Simulation summary

- BiNbTi6 (No. 38): r²SCAN field gradient Vzz (Nb) -5.75 ×10²¹ V/m², field gradient's asymmetry (Nb) 0.68, quadrupole coupling size (Nb) 44.5 MHz, highest NQR line (Nb) 7.13 MHz, field gradient Vzz (Bi) -10.4 ×10²¹ V/m², field gradient's asymmetry (Bi) 0.40